DFT results

## a shorted capacitor of polar (Pca21) ZrO2 (111) between Ru(0001) electrodes, 6 cation planes thick, hcp Ru strained to fit the film, abrupt single-domain model, polarization counted from cubic fluorite, with 1/2 H added for each outermost cation at its top interface, polarized away from the top interface, at the interface that the polarization points away from
r²SCAN+rVV10 results
remark: not checked against measurements
greatest height of the film's O beyond its outermost cations: 1.08 Å